First-principles data

Crystal & Space group & System & Method & Remark & Conduction band minimum below the vacuum level [eV] & experiment \\
\hline
zinc telluride & - & thin (10$\bar{1}$0)-oriented layer, thickness of about 7 Å, with substitution of the outermost Te by O & PBEsol & - & 4.4 & - \\
InGaSe2 & - & sheet & PBEsol & - & 4.0 & - \\
m-hafnia & - & (0 1 0) surface plane, slab thickness = 7.7 Å & HSE06@PBE & - & 1.6 & HfO2 (phase not stated): electron affinity 2.5 eV \\
zinc-blende CuCl & F-43m & (110) surface, 3.8 Å film & r2SCAN & - & 3.0 & - \\
vacancy-ordered double perovskite rubidium hexabromostannate & - & (1 1 1) surface plane, slab thickness = 6.1 Å & WC & - & 4.6 & - \\
wurtzite AlP & P63mc & (10-10) surface, 10.0 Å film & HSE06@PBE & - & 3.6 & - \\
yttrium niobate & P2$_{1}$, no. 4 & (1 0 0) surface plane, slab thickness = 15.3 Å & PBEsol & - & 4.2 & - \\
Si6As5P & - & sheet & PBE & doubtful & 3.8 & - \\
Rh2S3 & R-3c & (0001) surface, 5.3 Å film & HSEsol & doubtful: the step to a band edge, which was taken from another method's bands, may not hold here & 5.0 & - \\
gallium(III) arsenide & - & (1 1 0) surface plane, slab thickness = 8.0 Å & HSEsol & - & 3.8 & electron affinity 4.07 eV (single crystal, (110) face, photoelectric threshold minus gap) \\
HfTiS4 & P2/m & sheet, 1 layer & LDA & - & 5.9 & - \\
AlInO$_{3}$ & P6$_{3}$/mmc, no. 194 & (10$\bar{1}$0) surface plane, slab thickness = 11.4 Å & r2SCAN & - & 3.9 & - \\
CaBaS$_{2}$ & R$\bar{3}$m, no. 166 & (11$\bar{2}$0) surface plane, slab thickness = 8.5 Å & PBEsol & - & 2.1 & - \\
MgHgZnTe$_{3}$ & P3m1, no. 156 & (11$\bar{2}$0) surface plane, slab thickness = 9.0 Å & PBEsol & - & 3.9 & - \\
wurtzite InN & P63mc & (10-10) surface, 12.3 Å film & PBE+D3(BJ) & - & 4.9 & InN (P63mc): electron affinity 5.7 eV \\
rhombohedral antimony(III) telluride & - & ultrathin sheet, 3 layers thick & PBE+D3(BJ) & - & 4.3 & - \\